Computed values

We ran DFT (PBEsol) on RaN₂ (space group C2/c) (remark: without LO-TO splitting) and found that its highest phonon wavenumber at q = 0 (without LO–TO splitting) is 1586 cm^-1.
When Sn₂Ge₄Se₂TeS₃ (space group Cm) is calculated with hybrid DFT (HSE06) (remark: doubtful: it relaxed to a cell whose proportions differ from the given one's by over 8%), the average volume per atom is 24.5 Å^3/atom.
When 4H-carborundum (under biaxial strain of -1.5% in the (11-20) plane) is calculated with mBJ, the calculated band gap is 3.03 eV. Experimentally, unstrained SiC (4H, P63mc) has a band gap of 3.3 eV (approximate).
When LuGaCO (space group R-3m) is calculated with DFT (r2SCAN), the average volume per atom is 13.0 Å^3/atom.
When LaAcK₂Se₄ (space group P2/m) is calculated with hybrid DFT (HSE06), the calculated band gap is 3.17 eV.
We ran r²SCAN-L on Ti₃C₂N (space group I4/mmm) (keeping the Zr₃C₂N lattice) and found that its electronic density of states near the Fermi level (within about 0.2 eV) is 0.379 states/eV per atom.
We ran hybrid DFT (HSE06) on AuLaGe₂ (space group R-3m) and found that its bulk modulus K is 89 GPa.
We ran r²SCAN+D3(BJ) on Rb4HFBr2 (space group P2/m) (remark: doubtful: it includes the strain energy of another functional's geometry) and found that its enthalpy of formation is -1.84 eV per atom.